{"formula": "NaY2AgSe4", "sg": "P2/m", "case": "at 2 GPa", "xc": "LDA", "computed minimum direct band gap [eV]": 1.792}